Simulation summary

compound & case & functional & remark & ¹⁷O quadrupole coupling constant (C_Q) [MHz] & asymmetry η$_{Q}$ of the quadrupole coupling tensor \\
\hline
a-InGaZnO$_{4}$ (low density, 4.75 g/cc) & O atom (neighbours Ga at 1.83 Å (which has 4 O), In at 2.08 Å (5 O), Zn at 2.29 Å (5 O); 3.76 Å from the defect) at an O vacancy holding one H (charge -1; as H on metal; the missing O was bonded to 3 In; nearest metals In at 2.0 Å, In at 2.6 Å, In at 2.9 Å, Zn at 3.1 Å and In at 3.6 Å) & r2SCAN meta-GGA & such values missed their lab check; a learned potential made the glass; metals trap two of the electrons, and in HSE06 such forms are almost never as stable as charge +1; the sign means little, as η is near 1 & -4.41 & 0.95 \\